First-principles data

Crystal & Symmetry & Case & Method & CBM depth below vacuum [eV] & experimental value \\
\hline
(100)-oriented t-zirconium oxide surface & - & 5.4 Å thick & HSE06@PBE & 1.6 & ZrO2 (phase not stated): electron affinity 2.5 eV \\
(11-20)-oriented TaSiC2 surface & R3m & 6.4 Å thick & GGA-PBEsol & 4.2 & - \\
rhombohedral bismuth triselenide & - & atomically thin sheet, 3L & PBE+D3(BJ) & 5.1 & - \\
(11-20)-oriented magnesium tin nitride surface & P3m1 & 6.9 Å thick & vdW-DF2 & 4.9 & - \\
Na2O & Fm-3m & (111) surface, 16.0 Å film & LDA & 1.7 & - \\
ThTe2I2 & C2/m & sheet, 2 layers & HSE & 4.1 & - \\
Ga3Al2P4As & Cm & (010) surface, 3.9 Å film & GGA-PBE & 3.6 & - \\
scandium sesquitelluride & R-3m & atomically thin sheet, 3L & PBE+D3(BJ) & 4.9 & - \\
(11-20)-oriented Al2GaInN4 surface & P3m1 & 8.1 Å thick & GGA-PBE & 4.1 & - \\
potassium fluoride & - & (001)-cut slab, approximately 14 Å thick & r²SCAN & 0.3 & - \\
(010)-oriented Pb5S3Se2 surface & Immm & 6.1 Å thick & PW91 & 2.9 & - \\
(110)-oriented chalcopyrite silver gallium diselenide surface & I-42d & 6.4 Å thick & PBEsol+D3(BJ) & 4.2 & - \\